Calculated properties

WC predicts that a substitutional gallium impurity at the tin site (Ga(Sn)) in SnSi7 in I-42m (1 in 4) has a calculated largest gap near EF of 0.293 eV and a calculated HOMO-LUMO gap of 0.000 eV. PBEsol predicts that the (0001) facet of Mg2RuIn in P63/mmc (8.3 Å film) has an average DOS within approximately ±0.2 eV of the Fermi level of 0.596 states/eV per atom. r2SCAN gives neutral interstitial scandium (Sc(i)) in Sc2Se3 in R-3 (40-atom cell) a largest host-atom relaxation distance of 0.216 Å. MACE-MPA-0+D3(BJ) (machine-learned potential) predicts that a neutral Mg-on-Bi antisite in a sheet of MgZnBi (24-atom cell, from the pure elements) has a ΔEf of 0.69 eV. r2SCAN predicts that Y2Au3Ge in Pmm2 has a volume of 21.2 Å³ per atom. LDA predicts that a substitutional lead impurity at the calcium site (Pb(Ca)) (13-fold site) in Ca4In2O in I41/amd (1 in 16) has an average DOS within approximately ±0.4 eV of the Fermi level of 0.393 states/eV per atom. PBEsol predicts that Cs2Na2SeTe in P4mm has an elastic constant C44 of 7.11 GPa, a VRH Poisson's ratio of 0.290, a polycrystalline P-wave velocity of 2.725 km s⁻¹, a polycrystalline transverse sound velocity of 1.483 km s⁻¹ and a Debye temperature from elastic constants of 149.4 K. GAM predicts that BaTa2O6 in P-31m (remark: doubtful: it includes the strain energy of another functional's geometry) has a formation energy from the elements of -2.60 eV per atom. rev-vdW-DF2 predicts that neutral interstitial carbon (C(i)) in Nb4AuZnC2 in P-6m2 (32-atom cell) has an average DOS within approximately ±0.4 eV of the Fermi level of 0.443 states/eV per atom. PBEsol gives a substitutional sulfur impurity at the nitrogen site (S(N)) (next to 1 Mg and 3 Sc) in MgSc6SnN8 in P-42m (1 in 16) a substitutional energy of 0.46 eV. r2SCAN gives In substituting for Ti (6-fold site) in Ti2Ni in Fd-3m (1 in 16) an average DOS within approximately ±0.4 eV of the Fermi level of 1.156 states/eV per atom. rVV10 predicts that an atomically thin sheet of In5GaTeSe5 in Cm (1 layer) (remark: doubtful) has an electron affinity (EA) of 4.68 eV. HSE06 gives the (11-20) facet of La2Y3 in R-3m (3.6 Å film) (remark: doubtful: the cells may differ in a second way, such as a distortion that only some of them made, so their differences needn't come from the stated change) an average DOS within approximately ±0.2 eV of the Fermi level of 2.282 states/eV per atom. LDA gives the (0001) facet of TaSn2 in P6422 (14.8 Å film) (remark: doubtful: it includes the strain energy of another functional's geometry) a specific surface energy of 1.51 J/m^2. AM05 predicts that a substitutional iridium impurity at the silicon site (Ir(Si)) in CrB-type ScSi (1 in 14) has an average DOS within approximately ±0.4 eV of the Fermi level of 0.596 states/eV per atom. r2SCAN gives a substitutional tungsten impurity at the tantalum site (W(Ta)) in K3ScTa2O9 in P-3m1 (1 in 6) a substitutional energy of 0.20 eV.